Calculated properties

C8 Cs1 Nb12 Se8 in No. 164 / r²SCAN / calculated bandgap energy 0.0 eV
Co4 Cu3 Ir1 Ni4 in No. 164 / r²SCAN (remark: the magnetic order is undecided) / net magnetization 0.9 μ_B/atom
4H-SrMnO3 in No. 194 / r²SCAN / formation energy from the elements -2.6 eV/atom
F53 I1 Sb18 in No. 1, (111) surface / r2SCAN+rVV10 / surface formation energy 0.3 J/m2